Simulation summary

Compound  Symmetry  System  Functional  Remark  Result
MoF₆ adsorbed at aminated monoclinic HfO₂(001) (bridging NH₂: 3.8 nm⁻², bridging OH: 3.8 nm⁻²)  -  coverage 0.95 per nm², reacted: split into MoF5 (on O) and F (on Hf), 1 Mo-F bond opened  ωB97M-V//r²SCAN+rVV10  not checked against measurements; the surface is metastable, as it has a lower form; other products may be lower  adsorption energy of the reacted state relative to the gas-phase molecule (negative if exothermic) -2.77 eV
Pca2₁ HfO₂ with Sc on 12.5% and Mo on 6.25% of the cation sites  -  fully relaxed, single Hf₂₆Sc₄Mo₂O₆₄ SQS  HSE06  not checked against measurements  one third of the trace of the optical dielectric tensor 4.54
ZrHfO₄  No. 7  Y-on-Zr substitution neighboring the O vacancy, atomically ordered alloy, global-minimum geometry for each charge state q  r2SCAN  not checked against measurements  ΔV_rel (q = +2, EF = EV) 5.4 Å³; relaxation volume in charge state +2 with the Fermi level at the conduction band minimum 9.5 Å³
N on Si's site with added H near the interface of pseudomorphic Si0.75Ge0.25 on Si(001)  -  7.9 Å into the Si0.75Ge0.25 from interface 1  HSE06  one site in one model; the passivant doesn't stay bonded at the defect; not checked against measurements  passivation reaction energy relative to H₂ molecules, with the Fermi level at Si₀.₇₅Ge₀.₂₅ midgap (negative if exothermic) -0.42 eV
amorphous Si₂N₂O with NH₂, OH and NH surface densities of 1.7, 3.4 and 3.4 nm⁻², respectively  -  etch step (*NH)(*O)SiF2 + HF(g) → (*NH)SiF3 + *OH (HF breaking the Si-O back bond; once the site has reacted with 1 HF), reactive Si, pre-reaction bond lengths F 1.58, F 1.60, O 1.62, N 1.68 Å, 1.62 Å bond broken, 1.18 nm² supercell  RPBE//r²SCAN+rVV10  not checked against measurements; its edge-sharing tetrahedra may be unusually reactive; one patch of a glass that a learned potential made; one site of one small amorphous model; the surface is metastable, as it has a lower form  E_rxn (product minus isolated reactants) 0.04 eV
hexagonal La₂O₃  -  Ni-on-La substitution, charge 0, spin 3/2, about C3v symmetry, nucleus: O with 1 Ni at 1.86 Å and 3 La at 2.53 to 2.59 Å, 1.86 Å from the atom with the most spin, mean of 3 alike  HSE06  -  smallest-magnitude principal value of the ¹⁷O hyperfine tensor -4.20 MHz; oxygen-17 hyperfine interaction tensor eigenvalue with the middle absolute value -16.7 MHz; ¹⁷O HFC principal value Aii (greatest in magnitude) -27.1 MHz; core spin-polarisation contribution to A_iso(¹⁷O) 11.2 MHz
amorphous In-Zn mixed oxide with a molar In-to-Zn ratio of 1:3  -  O atom (bonded to 1 In and 3 Zn; 3.46 Å from the defect) at an O vacancy (charge +2; the missing O was bonded to 4 Zn; nearest metals Zn at 1.5 Å, Zn at 1.9 Å, Zn at 2.8 Å, Zn at 2.9 Å and Zn at 3.0 Å)  r2SCAN  not checked against measurements; a learned potential made the glass; includes a lasting rearrangement of the glass; without the cell's charged background, about 0.2 eV higher per unit of positive charge; with the core hole its sign may differ  O 1s binding energy shift without final-state effects, relative to the O average in the defect-free film -0.06 eV; O 1s binding energy shift in the initial-state approximation, relative to the same atom without the defect -0.06 eV
the reaction SiH3N(CH3)2* → N(CH3)2* + SiH3* on Si-terminated Mo3Si(110) precovered with 5.9 I per nm²  -  1.35 nm² cell  RPBE//rev-vdW-DF2  the layer rearranges into a higher form than its reference, and a lower one may exist  ETS relative to the gas-phase reactant 3.74 eV
orthorhombic Ru₂Si  No. 62  unsupported (100) film with a thickness of 0.7 nm, made, 16 atomic layers thick, Ru surface and Si subsurface layers on each side, 0.18 Å apart before relaxation  r2SCAN  not checked against measurements; magnetic here, unlike the bulk, perhaps spuriously  excess energy with respect to bulk at 0 K with diamond-cubic silicon as the reference for surplus atoms 0.465 eV atom⁻¹; excess energy normalized by nominal surface area (T = 0 K, extra atoms referred to diamond-phase Si) 2.01 J/m2
interstitial Mg in amorphous Pd₈₀Si₂₀  -  starting positions at the largest voids, after relaxation, mean over sites  PBEsol on r²SCAN geometries  not checked against measurements; a learned potential made the glass  solution energy referenced to bulk Mg -0.92 eV
H₃PO₄-assisted Si-Ge hydrolysis step in aqueous etching of SiGe (modeled by the SiH₃-GeH₃ cluster)  -  direct reaction in 1 M etchant without forming an adduct, 3 extra explicit solvent waters  ωB97M-V/C-PCM//B3LYP-D4  this method missed its lab check; the change with temperature is unreliable; ωB97M-V's barriers for Ge and SiGe are far above those from measured etch rates  log10 of the Eyring rate constant per bond (s⁻¹) at 80 °C and 1 M etchant -7.5; log10 of the Eyring rate constant per bond (s⁻¹) at 160 °C and 1 M etchant -5.5
elementary step Me-amd_ads + CH₃CH₂OH_ads → HMe-amd_ads + CH₃CH₂O_ads on the (0001) facet of Co  -  HMe-amd: N,N'-dimethylacetamidine, Me-amd: N,N'-dimethylacetamidinate  optB88-vdW//rev-vdW-DF2  the same calculation in rev-vdW-DF2 missed its lab check  activation energy Ea (reference: reactants adsorbed separately) 0.07 eV
wurtzite BeO containing 50 at.% zinc relative to total cations  -  no applied stress, one quasirandom Be₂₄Zn₂₄O₄₈ supercell, single-domain homogeneous reversal by way of the h-BN-type structure  r²SCAN+rVV10  -  volume per cation at the transition state 18.99 Å³; lattice parameter ratio c/a of the transition-state structure 1.579; theoretical Eg (at the transition state) 2.79 eV
gaseous TeHEt  -  name: ethylhydridotellurium  binary-encounter-Bethe (BEB) theory on Hartree-Fock orbitals with an ωB97M-V threshold  this method missed its lab check  peak electron-impact total ionization cross section (TICS) 11.3 Å²
pristine Rh(111)  -  band of the C-H stretch of CH2 bonded to C and two Rh (the lower in wavenumber of 2 such; one mode per cell) at the reacting site before the step Et* + H* → C2H6 (earlier: C2H6 dissociates at a bond to H), cell area 1.0 nm²  r²SCAN+rVV10  not checked against measurements  infrared band strength per cell for out-of-plane polarisation 6.3 km/mol
m-ZrO₂  -  N-on-O substitution neighboring a Ta-on-Zr substitution, charge +1, spin 1/2, on the O site with 3 Zr at a mean 2.09 Å, about C1 symmetry, nucleus: O with 1 Ta at 2.20 Å and 3 Zr at 2.20 to 2.30 Å, 2.84 Å from the atom with the most spin  HSE06  this charge is never the stable one  smallest-magnitude principal value of the ¹⁷O hyperfine tensor -4.71 MHz; oxygen-17 hyperfine interaction tensor eigenvalue with the middle absolute value -4.81 MHz; ¹⁷O HFC principal value Aii (greatest in magnitude) -16.2 MHz; core spin-polarisation contribution to A_iso(¹⁷O) 2.89 MHz
amorphous In-Ga-Zn-O (In:Ga:Zn = 4:1:1)  -  In atom (bonded to 5 O; 3.93 Å from the defect) at an O vacancy (charge +2; the missing O was bonded to 4 In; nearest metals In at 2.0 Å, In at 2.6 Å, In at 2.6 Å, In at 2.7 Å and In at 3.6 Å)  r2SCAN  such values missed their lab check, which had only other elements; a learned potential made the glass; includes a lasting rearrangement of the glass  ¹¹⁵In quadrupolar coupling constant C_Q 340 MHz; EFG asymmetry parameter η 0.69
cleavage of SiH₂I₂* into SiH₂I* and I* on CsCl-structured RuSi(110) with Ru/Si termination and 5.1 preadsorbed I per nm²  -  surface cell area 0.97 nm²  r²SCAN+rVV10//rev-vdW-DF2  the same calculation in rev-vdW-DF2 missed its lab check on clean surfaces' barriers; the barrier may be too low, as DFT didn't follow the whole path; it binds differently on the clean surface; the clean surface's value is doubtful  ETS(covered) − ETS(clean), both relative to the gas phase 2.16 eV
rhombohedral GaInZnO₄  No. 160  Au-on-In substitution, ordered supercell, charge state 0, 1E+20 defects/cc, isotropic average  HSE06 (partly with r²SCAN force constants) + T-matrix and Boltzmann transport  the same calculation in r2SCAN missed its lab check; the real, disordered material conducts heat much less well; probably a little high, from the phonon mesh  κL reduction at 300 K 14 %; added lattice thermal resistivity Δ(1/κL) at 300 K 6.8 m K/kW
O at a subsurface interstitial site of W(110)  -  most favorable subsurface site in the 2.15–4.3 Å depth range for the most weakly adsorbed atom at a coverage of 5.3 O atoms per nm² (3 per supercell), the rest left on the surface  rev-vdW-DF2  this method missed its lab check on pure metals; not fully relaxed  energy difference ΔE with respect to O at the surface adsorption site 4.62 eV
bare (010) β-Ga₂O₃  -  C atom (in C4H10AlO; bonded to 3 H and C; 2.6 Å above the adsorbate-free surface's top heavy atom) of reacted AlMe2(OiPr) (split into C4H10AlO (on Ga and O) and CH3 (on Ga)), surface concentration Γ = 0.73 nm⁻²  r²SCAN ΔSCF on r²SCAN+rVV10 geometries  not checked against measurements; the surface is metastable, as it has a lower form; other products may be lower  chemical shift of the C 1s binding energy against C with 3 H and one C as neighbours in the free AlMe2(OiPr) molecule 0.02 eV; initial-state part of the C 1s shift (relative to C bonded to 3 H and C in gaseous AlMe2(OiPr)) 1.09 eV; screening contribution to the C 1s CLS vs. C bonded to 3 H and C in gas-phase Me2AlOiPr -1.07 eV
gas-phase ion-pair formation e⁻ + LaH(NMe2)2 → La(NMe2)2⁺ + H⁻ + e⁻  -  -  ωB97M-V//ωB97X-D3(BJ)  not checked against measurements  thermochemical reaction threshold ΔE(0 K) 6.79 eV
gaseous Pt(OH)(acac)  -  name: (acetylacetonato)(hydroxo)platinum  binary-encounter-Bethe (BEB) theory on G0W0 levels//ωB97X-D3(BJ)  not checked against measurements  peak electron-impact total ionization cross section (TICS) 25.3 Å²; electron impact energy at maximum σ_ion 80 eV
InAlP₂ (space group P-4m2) with 12.5% of the Al atoms replaced by Zn (1.4×10²¹ cm⁻³)  -  ordered alloy, periodically repeated neutral dopants, lattice constants fixed at the undoped r2SCAN values, no SOC  LAK on r²SCAN geometries  not checked against measurements  distance of EF below the VB edge (undoped host, equal number of holes, jellium countercharge) 0.279 eV